DFT results

revPBE gives Cu2OSe in R-3m, no. 166 (remark: without LO-TO splitting) a maximum zone-center phonon frequency (no LO-TO splitting) of 278 cm^-1.

HSE06@PBE predicts that Cs2Se in P63/mmc (at 0.5 GPa) has a calculated min. direct gap of 2.862 eV.

DFT-PBEsol gives PdS2 (palladium disulfide) in P-3m1, no. 164 (at p = 3 GPa) a D(E) averaged from about 0.2 eV below to about 0.2 eV above EF of 0.344 states/eV per atom.

DFT-PBE gives ordered Sc0.5In0.5N in C2/m, no. 12 a lowest zone-centre optic mode frequency (negative when imaginary) of 119.1 cm^-1.

PBE+D3(BJ) gives Al4C2Sn in R3m (at 8 GPa) an atomic volume of 14.1 Å^3/atom.

DFT-r2SCAN gives In6Sb5N in P31m (-3.6% biaxial strain in the (0001) plane) a lattice parameter along the a axis of 7.399 Å, a c lattice constant of 7.416 Å, a crystallographic density Dx of 6.196 g cm⁻³, a mean NN distance of 2.515 Å, a minimum distance from N to its nearest neighbors of 2.175 Å and a d_max from N to its first coordination shell of 2.190 Å.

PBE+rVV10L gives ordered Ta0.5Nb0.5N in P-6m2, no. 187 (under +1.8% shear between [1-100] and [0001]) a D(E) averaged from about 0.2 eV below to about 0.2 eV above EF of 0.193 states/eV per atom, a mean Fermi speed of 4.329 10⁵ m/s, an energy difference ΔE with respect to the unstrained lattice of 2.206 meV per atom and a shear stress τ of 3.687 GPa.

EAM (force field) predicts that W7Al in P2/m, no. 10 has a GH of 123.2 GPa, a modulus of elasticity (Hill average) of 316.8 GPa, a Poisson's ratio (Voigt–Reuss–Hill average) of 0.286, a polycrystalline longitudinal elastic wave velocity vl of 4.938 km s⁻¹, an aggregate shear-wave velocity VS of 2.703 km s⁻¹ and a ΘD (elastic) of 354.8 K.